Calculated properties

orthorhombic CrB, uniaxial [010] strain of +1% by r2SCAN meta-GGA (remark: without LO-TO splitting) → highest-frequency Γ mode without LO–TO splitting 836 cm^-1
PtAl2 in I4/mmm by GGA-PBE (remark: without LO-TO splitting) → highest-frequency Γ mode without LO–TO splitting 424 cm^-1